At the DFT-r2SCAN level, Mg3ZnS2Se2 in P3m1 (on the lattice of Cd3ZnS2Se2) shows a mean nearest-neighbour (NN) spacing of 2.530 Å and a ⟨d_NN⟩ (Mg site, 4-fold coordination) of 2.569 Å.